First-principles data

DFT (HSE06) run on CrF2 (chromium difluoride) (space group P21/c, no. 14) finished: band gap of the HSE06 run from which G0W0 starts = 3.67 eV
DFT (HSE06) run on NiCrO3 (space group R-3, no. 148), start: HSE06 finished: band gap of the HSE06 run from which G0W0 starts = 1.89 eV
DFT (HSE06) run on alpha-trimanganese tetroxide finished: band gap of the HSE06 run from which G0W0 starts = 2.76 eV
DFT (HSE06) run on CdCl2-type NiI2 (space group R-3m), start: HSE06 finished: band gap of the HSE06 run from which G0W0 starts = 2.40 eV